r2SCAN meta-GGA gives ordered Hg0.25Zn0.75S0.25Se0.75 (Cm) a formation energy of -0.7 eV/atom.
r2SCAN meta-GGA gives CdInPS (R3m) a formation energy of -0.6 eV/atom.
optB86b-vdW gives CuAgB2F10 (P4) (remark: doubtful: it includes the strain energy of another functional's geometry) a formation energy of -2.2 eV/atom.
r2SCAN meta-GGA gives Ca2SnTe3 (P-3m1) a formation energy of -1.3 eV/atom.
GGA-PBEsol gives Rb2NaMnH6 (P-3m1) a formation energy of -0.1 eV/atom.
PET-OMat-S (machine-learned potential) predicts that Sc2ZrCoCu2Al3 (Amm2) has a formation energy of -0.5 eV/atom.
vdW-DF2 gives AuAl (P63/mcm) (remark: doubtful: it includes the strain energy of another functional's geometry) a formation energy of -0.3 eV/atom. Measurements on AuAl (phase not stated) find a formation enthalpy of -18.5 kcal/mol (298 K).
r²SCAN+SOC gives Hf3Ti2In3 (P63/mcm) (remark: doubtful: it includes the strain energy of another functional's geometry) a formation energy of -0.2 eV/atom.